Computed values

NaH6TeO6F (R3, no. 146), neutral native H interstitial (H_i), pure-element reservoirs, 30-atom supercell | DFT-PBE (remark: doubtful) | energy of formation: 0.15 eV
rock-salt magnesium sulfide, neutral O interstitial (O_i), magnesium-rich, 32 atoms/cell | PBE+D3 (remark: doubtful: it includes the strain energy of another functional's geometry) | energy of formation: -0.65 eV
Hf2CSn MAX phase (P63/mmc, no. 194), neutral vacant Sn site (VSn), pure-element reservoirs, 32-atom supercell | DFT-PBEsol (remark: doubtful) | energy of formation: 2.57 eV
ThGeSe (I4/mmm, no. 139), neutral H interstitial (H_i), pure-element reservoirs, 30-atom supercell | DFT (r2SCAN) (remark: doubtful: the cells may differ in a second way, such as a distortion that only some of them made, so their differences needn't come from the stated change) | energy of formation: 0.36 eV
PbGeO3 (lead metagermanate) (R3c, no. 161), neutral vacant Pb site (VPb), pure-element reservoirs, 30-atom supercell | DFT-PBE | energy of formation: 3.47 eV
Rb2Bi3 (Fmmm, no. 69), neutral vacant Rb site (VRb) (10-fold site), bismuth-rich, 30 atoms/cell | DFT (LDA) (remark: doubtful: it includes the strain energy of another functional's geometry) | energy of formation: 1.48 eV
ordered Al0.75Ga0.25Sb (P-43m, no. 215), neutral vacant Al site (VAl), pure-element reservoirs, 32-atom supercell | SevenNet-l3i5 (machine-learned potential) | energy of formation: 1.18 eV
IrPtAl2 (P4/mmm, no. 123), neutral vacant Al site (VAl), pure-element reservoirs, 32-atom supercell | DFT-PBE | energy of formation: 1.76 eV
rhombohedral lanthanum oxyfluoride, neutral vacant F site (VF), pure-element reservoirs, 24-atom supercell | r2SCAN+rVV10 | energy of formation: 6.77 eV
W2MoSi6 (C222, no. 21), neutral Mo-on-W antisite (MoW), pure-element reservoirs, 36-atom supercell | DFT-PBE (remark: doubtful: it includes the strain energy of another functional's geometry) | energy of formation: -0.60 eV
Mg2GeSiN4 (P21, no. 4), neutral vacant Ge site (VGe), pure-element reservoirs, 32-atom supercell | DFT (LDA) | energy of formation: 9.97 eV
ordered TiSi0.5Ge0.5 (P21/m, no. 11), neutral vacant Ti site (VTi) (site 2 of 4), pure-element reservoirs, 32-atom supercell | DFT-PBEsol | energy of formation: 3.24 eV
CuC2N2S2 (P-1, no. 2), neutral vacant S site (VS), pure-element reservoirs, 28-atom supercell | r2SCAN+D3(BJ) (remark: doubtful: it includes the strain energy of another functional's geometry) | energy of formation: 1.65 eV
2H-SiC (P63mc), neutral Si vacancy, 48-atom cell, C-rich | DFT-PBE | energy of formation: 7.26 eV
SnPtS4 (P2/m, no. 10), neutral vacant S site (VS) (next to 1 Pt and 2 Sn), pure-element reservoirs, 24-atom supercell | r2SCAN+rVV10 (remark: doubtful: it includes the strain energy of another functional's geometry) | energy of formation: 1.85 eV
HfReSi (P31m, no. 157), neutral vacant Si site (VSi) (9-fold site), pure-element reservoirs, 27-atom supercell | DFT (r2SCAN) | energy of formation: 4.38 eV
hunchunite (Au2Pb), neutral vacant Au site (VAu), lead-rich, 24 atoms/cell | DFT (r2SCAN) (remark: doubtful: it includes the strain energy of another functional's geometry) | energy of formation: 0.72 eV
MoPtNi (Imm2, no. 44), neutral Mo-on-Ni antisite (MoNi), pure-element reservoirs, 27-atom supercell | DFT-PBEsol | energy of formation: 1.10 eV
WC-type tantalum nitride, neutral vacant Ta site (VTa), nitrogen-rich, 36 atoms/cell | MACE-MPA-0 (machine-learned potential) | energy of formation: -0.20 eV
ScInSi2O7 (C2), neutral Si vacancy, 33-atom cell, from the pure elements | DFT-PBEsol | energy of formation: 15.49 eV
Al5BN6 (R3, no. 146), neutral native B interstitial (B_i), pure-element reservoirs, 48-atom supercell | DFT-PBEsol | energy of formation: 4.78 eV
SnSi3C2Ge2 (R3m, no. 160), neutral vacant Ge site (VGe) (3-fold site), pure-element reservoirs, 32-atom supercell | DFT-PBEsol | energy of formation: 1.20 eV
ordered Ge0.5Si0.5O2 (Cmmm, no. 65), neutral vacant Si site (VSi), pure-element reservoirs, 24-atom supercell | DFT-PBEsol | energy of formation: 14.22 eV
Y2ScAlO6 (P-6m2, no. 187), neutral vacant O site (VO) (next to 3 Sc), pure-element reservoirs, 30-atom supercell | MACE-MPA-0 (machine-learned potential) | energy of formation: 6.54 eV
CdHgZnS3 (P3m1, no. 156), neutral Hg-on-Zn antisite (HgZn), +2% biaxial strain in the (0001) plane of the ordered structure, 24-atom supercell, referenced to the pure elements | DFT-PBEsol | energy of formation: 0.52 eV
ordered In0.5Ga0.5As (R3m, no. 160), neutral vacant Ga site (VGa) (site 2 of 2), pure-element reservoirs, 32-atom supercell | RPBE (remark: doubtful: it includes the strain energy of another functional's geometry) | energy of formation: 2.75 eV
Ga2NP (R3m, no. 160), neutral Ga-on-P antisite (GaP), pure-element reservoirs, 28-atom supercell | PET-MAD-S 1.6 (machine-learned potential) | energy of formation: 2.44 eV
B2 MgAu (Pm-3m), neutral Au-on-Mg antisite, 32-atom cell, Mg-rich | revPBE | energy of formation: 2.17 eV
fluorite-type nickel disilicide, neutral vacant Si site (VSi), silicon-rich, 24 atoms/cell | DFT-PBEsol | energy of formation: 1.04 eV
In3P2Sb (I-4m2, no. 119), neutral Sb-on-P antisite (SbP), pure-element reservoirs, 30-atom supercell | PBE+D3(BJ) (remark: doubtful: it includes the strain energy of another functional's geometry) | energy of formation: 0.44 eV
GeSi3C3Sn (P3m1, no. 156), neutral vacant C site (VC) (site 1 of 3), pure-element reservoirs, 32-atom supercell | DFT (LDA) | energy of formation: 2.60 eV
Li16Nb2N8O (R-3, no. 148), neutral vacant Li site (VLi) (next to 6 Li, 3 N and 1 O), pure-element reservoirs, 27-atom supercell | MACE-MPA-0 (machine-learned potential) | energy of formation: 1.55 eV